First-principles data

Q: What does r²SCAN give for PtAu4Mg4 [I4/mmm] (on the lattice of PtAu4Ag4)?
A: The mean NN distance is 2.816 angstrom and the mean bond length between the Mg site and its 12 nearest neighbours is 2.886 angstrom.

Task: estimate the HSE result for 2H-strontium nickelate ((112̄0) plane strained biaxially by +2.4%, remaining dimensions unchanged).
Answer: mean NN distance 2.027 angstrom, shortest Ni–neighbor distance in the first coordination shell 1.859 angstrom and maximum distance from Ni to its first-shell neighbors 1.860 angstrom

Q: What does r²SCAN give for tetragonal caesium superoxide ((001) plane strained biaxially by +2.4%, remaining dimensions unchanged)?
A: The mean NN distance is 1.880 angstrom, the shortest O–neighbor distance in the first coordination shell is 1.342 angstrom and the maximum distance from O to its first-shell neighbors is 1.342 angstrom.

Q: What does GGA-PBEsol give for FeIr2Co [Pmmn] (+2% biaxial strain in the (001) plane, other dimensions held)?
A: The mean NN distance is 2.558 angstrom, the shortest Fe–neighbor distance in the first coordination shell is 2.558 angstrom and the maximum distance from Fe to its first-shell neighbors is 2.708 angstrom.

Q: What does r²SCAN give for Al2 C1 Sn1 [R3̄m, No. 166] (lattice fixed to that of GaAl₂C)?
A: The mean NN distance is 2.163 angstrom and the mean bond length between the Sn site and its 2 nearest neighbours is 2.518 angstrom.

Q: What does r²SCAN give for magnesium orthostannate [C2/m, No. 12] (uniaxial strain ∥ [100]: +1.5%, transverse dimensions constant)?
A: The mean NN distance is 1.975 angstrom, the shortest O–neighbor distance in the first coordination shell is 1.961 angstrom and the maximum distance from O to its first-shell neighbors is 2.133 angstrom.

Task: estimate the GGA-PBEsol result for CrB-type manganese monoboride ((010) plane strained biaxially by +1.6%, remaining dimensions unchanged).
Answer: mean NN distance 1.995 angstrom, shortest Mn–neighbor distance in the first coordination shell 2.172 angstrom and maximum distance from Mn to its first-shell neighbors 2.176 angstrom

Q: What does r²SCAN give for Ag12 Cu1 In3 [P4/mmm, No. 123] (uniaxial strain ∥ [110]: +2.4%, transverse dimensions constant)?
A: The mean NN distance is 2.891 angstrom, the shortest Cu–neighbor distance in the first coordination shell is 2.816 angstrom and the maximum distance from Cu to its first-shell neighbors is 3.006 angstrom.